At the r²SCAN level, a peroxy linkage formed by self-trapped holes (charge state +2) in an amorphous oxide of Ga and Zn in the atomic ratio 1:2 (on atoms within a few angstroms of one oxygen site at the valence band top, originally bonded to zinc atoms at 1.81, 1.89 and 1.89 Å) (remark: a learned potential made the glass; not checked against measurements, and a related check on crystals missed; a single hole may be bound too weakly; one site in one model; includes a lasting rearrangement of the glass; a lower form of another sort isn't counted) shows a transition level below conduction band (+2/+1) of 1.49 eV and a transition level above valence band (+2/+1) of 0.05 eV.
According to DD-PBE0, F on O's site in amorphous In-Zn oxide (In:Zn = 1:5) (at an O site originally bonded to Zn at 1.96 Å, Zn at 1.98 Å, Zn at 2.00 Å, In at 2.23 Å) (remark: a learned potential made the glass; not checked against measurements; one site in one model) has a transition level below conduction band (+1/-1) of -0.80 eV.
According to HSE, a molecule of O2 occupying an interstice in an amorphous oxide of In and Zn in the atomic ratio 5:1 (at a site beside a void where it rests at charge 0 as a triplet O2 molecule, with O bonded to In at 2.37 Å, In at 2.44 Å, and O bonded to no metal) (remark: a learned potential made the glass; not checked against measurements, and a related check on crystals missed; one site in one model) has a transition level below conduction band (0/-2) of 0.03 eV.
At the r²SCAN level, an O vacancy in amorphous InGaZnO4 (cooled at 3 K/ps) (168-atom sample no. 5) (remark: a learned potential made the glass; not checked against measurements; the RPA puts such levels lower in energy; the neutral vacancy may ionise in a larger cell) shows a transition level below conduction band (+2/0, between each charge's most stable site) of -0.41 eV.
At the HSE06 (relaxed in HSE06) level, oxygen vacancy point defect in non-crystalline In2O3 (180-atom model no. 1) (remark: a learned potential made the glass; not checked against measurements; the RPA puts such levels lower in energy) shows a transition level below conduction band (+2/0, between each charge's most stable site) of -0.60 eV.
At the HSE06 (relaxed in HSE06) level, an O vacancy in amorphous In-Ga-Zn oxide (In:Ga:Zn = 3:1:1) (168-atom sample no. 5) (remark: a learned potential made the glass; not checked against measurements; the RPA puts such levels lower in energy) shows a transition level below conduction band (+2/0, between each charge's most stable site) of -0.14 eV.
According to HISS, amorphous indium gallium zinc oxide (In:Ga:Zn = 3:2:1 in atomic ratio) with interstitial oxygen (peroxide site, distances for charge 0: r(In–O_a) = 2.10, 2.12 Å, r(Zn–O_b) = 2.18 Å, r(In–O_b) = 2.21 Å) (remark: a learned potential made the glass; not checked against measurements, and a related check on crystals missed; one site in one model) has a transition level below conduction band (0/-2) of 1.13 eV and a transition level above valence band (0/-2) of 1.93 eV.
At the HISS level, an interstitial O2 molecule in amorphous In-Ga-Zn oxide (In:Ga:Zn = 2:1:1) (at a site beside a void where it rests at charge 0 as a triplet O2 molecule, with O bonded to In at 2.54 Å, In at 2.57 Å, and O bonded to no metal) (remark: a learned potential made the glass; not checked against measurements, and a related check on crystals missed; one site in one model) shows a transition level below conduction band (0/-1) of 1.33 eV.
At the HSE level, interstitial H in amorphous In-Ga oxide (In:Ga = 3:1) (180-atom sample no. 1) (remark: a learned potential made the glass; not checked against measurements; the RPA puts such levels lower in energy) shows a transition level below conduction band (+1/-1, between each charge's most stable site, counting only the hydride at -1) of -1.10 eV and a transition level below conduction band (+1/-1, between each charge's most stable site) of -0.60 eV.
According to HSE, amorphous indium gallium zinc oxide (In:Ga:Zn = 2:1:3 in atomic ratio) with interstitial hydrogen (averaged across samples) (remark: a learned potential made the glass; not checked against measurements; the RPA puts such levels lower in energy; some of its traps are shallow in r2SCAN, and may ionise in a larger cell) has a transition level below conduction band (+1/-1, between each charge's most stable site) of -0.71 eV.
At the r²SCAN level, oxygen vacancy in amorphous indium–gallium–zinc oxide (In:Ga:Zn atomic ratio 1:2:1) (171-atom model no. 5) (remark: a learned potential made the glass; not checked against measurements; the RPA puts such levels lower in energy; corrected for the glass's own relaxation) shows a transition level below conduction band (+2/0, between each charge's most stable site) of 0.02 eV.
At the DD-PBE0 level, an interstitial O2 molecule in amorphous In-Ga-Zn oxide (In:Ga:Zn = 4:1:1) (at a site beside a void where it rests at charge 0 as a triplet O2 molecule, with O bonded to no metal, and O bonded to no metal) (remark: a learned potential made the glass; not checked against measurements, and a related check on crystals missed; one site in one model) shows a transition level below conduction band (0/-2) of 0.87 eV, a transition level below conduction band (0/-1) of 0.73 eV and a transition level below conduction band (-1/-2) of 1.02 eV.
According to r²SCAN, nitrogen substituting for oxygen in amorphous indium gallium zinc oxide (In:Ga:Zn = 1:3:2) (first shell of the O site before the defect is introduced: Ga at 1.84 Å, Zn at 1.88 Å, In at 2.22 Å) (remark: a learned potential made the glass; not checked against measurements, and a related check on crystals missed; a single hole may be bound too weakly; one site in one model) has a transition level below conduction band (+1/0) of 1.62 eV, a transition level below conduction band (0/-1) of 1.01 eV, a transition level above valence band (+1/0) of 0.16 eV and a transition level above valence band (0/-1) of 0.77 eV.
At the HISS level, the F dopant at the O site of amorphous In-Ga-O with cation ratio In:Ga = 1:5 (site: O, original bonds: O–Ga 1.85 Å, O–Ga 1.85 Å, O–Ga 1.89 Å) (remark: a learned potential made the glass; not checked against measurements; one site in one model; the ion has left its site, so it's more like an interstitial near a neutral vacancy) shows a transition level below conduction band (+1/-1) of -0.07 eV.
At the HSE06 (relaxed in HSE06) level, a molecule of O2 occupying an interstice in an amorphous oxide of In and Ga in the atomic ratio 1:1 (void-adjacent site where it sits as triplet O2 in charge state 0, neither O bonded to a metal) (remark: a learned potential made the glass; not checked against measurements, and a related check on crystals missed; one site in one model) shows a transition level below conduction band (0/-2) of 0.83 eV, a transition level below conduction band (0/-1) of 0.94 eV and a transition level below conduction band (-1/-2) of 0.71 eV.
According to HSE06 (relaxed in HSE06), amorphous indium gallium zinc oxide (In:Ga:Zn = 4:2:3 in atomic ratio) with interstitial hydrogen (168-atom model no. 1) (remark: a learned potential made the glass; not checked against measurements; the RPA puts such levels lower in energy) has a transition level below conduction band (+1/-1, between each charge's most stable site, counting only the hydride at -1) of -1.06 eV and a transition level below conduction band (+1/-1, between each charge's most stable site) of -1.00 eV.
According to r²SCAN, O_i in a-In-Zn-O (In:Zn = 2:1) (peroxide dumbbell when relaxed at charge 0, O–In 2.07/2.37 Å at one end, O–Zn 2.02 Å and O–In 2.26/2.28 Å at the other) (remark: a learned potential made the glass; not checked against measurements, and a related check on crystals missed; a single hole may be bound too weakly; one site in one model; includes a lasting rearrangement of the glass) has a transition level below conduction band (0/-1) of 0.88 eV, a transition level below conduction band (-1/-2) of 0.59 eV, a transition level above valence band (0/-1) of 0.00 eV and a transition level above valence band (-1/-2) of 0.29 eV.
According to HISS, interstitial H in amorphous In-Ga oxide (In:Ga = 1:2) (180-atom sample no. 6) (remark: a learned potential made the glass; not checked against measurements) has a transition level below conduction band (+1/-1, between each charge's most stable site, counting only the hydride at -1) of -0.23 eV and a transition level below conduction band (+1/-1, between each charge's most stable site) of -0.09 eV.
According to DD-PBE0, a peroxide-type STH defect (q = +2) in a-Ga2O3 (on atoms within a few angstroms of one oxygen site at the valence band top, originally bonded to gallium atoms at 1.84, 1.92 and 2.11 Å) (remark: a learned potential made the glass; not checked against measurements, and a related check on crystals missed; one site in one model) has a transition level below conduction band (+2/0) of 2.90 eV and a transition level above valence band (+2/0) of 1.78 eV.
According to DD-PBE0, a molecule of O2 occupying an interstice in an amorphous oxide of In and Zn in the atomic ratio 1:1 (mean of void-adjacent sites) (remark: a learned potential made the glass; not checked against measurements, and a related check on crystals missed) has a transition level below conduction band (0/-2) of 0.75 eV and a transition level below conduction band (-1/-2) of 0.57 eV.
According to r²SCAN, nitrogen substituting for oxygen in amorphous indium gallium zinc oxide (In:Ga:Zn = 1:1:2) (O site coordinated by two In (2.04, 2.17 Å) and two Zn (2.07, 2.10 Å) in the pristine host) (remark: a learned potential made the glass; not checked against measurements, and a related check on crystals missed; the RPA puts such levels lower in energy; one site in one model) has a transition level below conduction band (+1/-1) of 0.54 eV.